DFT results

Crystal; Symmetry; System; Method; Remark; Bulk modulus [GPa]; experimental value
IrBO3; R-3c; -; r2SCAN meta-GGA; -; 247; -
YPd; No. 221; -; PET-MAD-S 1.6 (machine-learned potential); -; 80; -
Cu2HgSiSSe3; No. 8; -; PET-MAD-S 1.6 (machine-learned potential); -; 64; -
Nb2MnAu9; No. 123; -; PET-OMat-S (machine-learned potential); -; 135; -
CrFeRhGe; No. 216; -; MACE-MPA-0 (machine-learned potential); doubtful: the cell is unstable against strain in DFT; 169; -
NaCrTe2; No. 164; -; DFT (PBEsol); -; 40; -
LaIr2In2; No. 139; -; r2SCAN meta-GGA; -; 111; -
Cu3HgZn; No. 15; -; DFT (PBEsol); -; 134; -
Sc2RuIr; Fm-3m; -; DFT (PBEsol); -; 173; -
Zr2TiS6; No. 162; -; DFT-LDA; -; 47; -
CdSr4O5; C2/m; -; PET-MAD-S 1.6 (machine-learned potential); -; 94; -
Sr3SnS; No. 221; -; optB86b-vdW; -; 35; -
Sr2SnI6; No. 166; -; PET-OMAD-S+D3(BJ) (machine-learned potential); -; 16; -
Hf3WCo2Ge3; No. 38; -; r2SCAN meta-GGA; -; 186; -
rhodium aluminide (RhAl); No. 198; at the lattice parameters of PdAl; PET-OMAD-S (machine-learned potential); -; 147; -
Ba3SnTe4; Pmm2; -; SevenNet-0 (machine-learned potential); -; 30; -
NbAgCu4; No. 216; -; r2SCAN meta-GGA; -; 170; -
Cu3O2; No. 166; -; DFT (PBEsol); -; 55; -
FeGa; No. 221; -; PET-OMat-S (machine-learned potential); -; 165; -
Ni3Bi; No. 139; -; PET-OMat-S (machine-learned potential); -; 144; -
C5H4Cl2OS2; No. 15; at the lattice parameters of C5H4Br2OS2; rVV10; -; 10; -
Mg2PAs3; No. 36; -; PET-MAD-S 1.6 (machine-learned potential); -; 54; -
Au4Ge; No. 87; -; DFT (PBEsol); -; 148; -
9R-zinc monosulfide; -; -; r2SCAN meta-GGA; -; 78; ZnS (zincblende, F-43m): bulk modulus 77 GPa (low-temperature limit)